Calculated properties

With r2SCAN+U, we obtain for barium vanadium oxide (BaV6O16) in Cm a formation energy of -2.42 eV per atom.
Calculations on Sc3Rh3SiS2 in P-62m with r²SCAN yield a shear modulus of 57 GPa and a Young's modulus of 153 GPa.
With r2SCAN+U, we obtain for SrBiCdFeO6 in R3 a shear modulus of 62 GPa and a Young's modulus of 162 GPa.
Calculations on TiNb4Te2S6 in Cmce with r²SCAN yield a volume of 19.6 Å³ per atom.